DFT results

Compound, Symmetry, Case, Functional, (V − V0)/V0 [%]
GeSe3Ti, R-3, 4.5 GPa, r2SCAN+D3(BJ), -9.014
Ca2HfTiO6, I4/m, at 3 GPa, HSE06, -1.609
V-Cr compound V3Cr4, R-3, 2.5 GPa, r2SCAN, -0.989
Mn-Ag-Cu compound MnAgCu2, R-3m, 15 GPa, r2SCAN, -9.222
Ga6AlP6As, R3m, at 2 GPa, HSE06, -2.104
Au6Ba2GeSi, P4mm, 4 GPa, r2SCAN, -5.054
Ruddlesden-Popper O4SnSr2, I4/mmm, 3 GPa, HSE06, -2.260
AsGaInSb, P4/mmm, 0.5 GPa, r2SCAN, -0.737